1. As4Sn3 (space group P-43m), temperature: 900, bands: hse06, carriers: electrons, doping: 19: AMSET without the carriers' screening of phonons (r²SCAN's bands fitted to HSE06's, with spin-orbit coupling) Fröhlich scattering rate for electrons in the pristine material at 900 K 27.7 per ps, n-type Seebeck coefficient S (10¹⁹ cm⁻³, 900 K, AMSET) -365 uV/K
2. Hf3TiPt4Sn4 (space group P-43m): DFT-r2SCAN volume per atom 20.9 Å³/atom
3. Ga3O8RhZn2 (space group R-3m): DFT-r2SCAN compression modulus 198 GPa
4. Be2CoSi3 (space group I4cm), (100) surface plane, non-spin-polarized: DFT-r2SCAN WF 4.94 eV
5. Te2Tl2Zn (space group Ibam): DFT-r2SCAN (remark: with spin-orbit coupling) signed distance to the hull of all other phases (positive above) 53 meV/atom
6. Sc6ZrTe9 (space group P-31m): DFT-PBEsol shear modulus μ 33 GPa, elastic modulus 82 GPa
7. AlO2Pd (space group R-3m): DFT-r2SCAN width of the transparency window above the lowest plasmon 0.32 eV, width of the spectral range with hyperbolic behavior 1.05 eV, metric chroma (C*) 6, CIELAB lightness 61, a* (redness/greenness) 6, CIE b* -1
8. MgNi2Ge (space group Fm-3m), spin-orbit: if heavy: DFT-r2SCAN ρ(300 K) for 8 nm × 8 nm wire (r2SCAN, SOC-corrected where applicable) 27.9 μΩ cm